Simulation summary

Formula & Space group & System & Functional & Shortest iodine-aluminum distance [Å] & Shortest iodine-titanium distance [Å] & I–vacancy distance (vacancy on the nearest ideal Al site) [Å] \\
\hline
TiAl$_{3}$ (titanium trialuminide) & I4/mmm & I interstitial migration, minimum-energy state with I replacing and expelling an Al atom, at the highest saddle for diffusion within the (001) plane, 5 Al and 3 Ti around I, displaced host Al & r2SCAN & 2.51 & 2.73 & 1.56 \\